Crystal  Symmetry  Method  Shear elastic modulus [GPa]  E [GPa]
tetragonal AgHgZnGaSe₄  #82  r2SCAN+rVV10  18  50